DFT results

Task: estimate the PET-OMat-S (machine-learned potential) result for the (001) surface of ScAu8Ga2 [C2/m] (19.4 Å film).
Answer: surface energy 0.7 J/m²